Task: estimate the DFT (PBEsol) result for Ir4Cu5Pd (P2/m).
Answer: longitudinal acoustic velocity (polycrystalline average) 5.053 km s⁻¹, S-wave velocity of the polycrystalline material 2.687 km s⁻¹ and ΘD (elastic) 380.3 K